Computed values

AuZn2Ga, (110) film, about 7 Å thick, with Ag for the outermost Au
functional: rMS-RPBEl
density of states within about 0.2 eV of the Fermi energy: 0.276 states/eV per atom

barium lanthanum oxide (Ba4LaO5) (#79), (1 0 0) face, t_film = 4.3 Å
functional: HSEsol
workfunction: 1.94 eV

RbGaBr6 (P1)
functional: DFT-HSE06
calculated maximum bandgap in the neighbourhood of the Fermi energy: 3.408 eV
calculated E_LUMO − E_HOMO: 3.408 eV

Zn5MgSe4Te2 (10-10) surface (#157), t_film = 12.4 Å
functional: DFT-PBEsol
γ_surf: 0.31 J m⁻²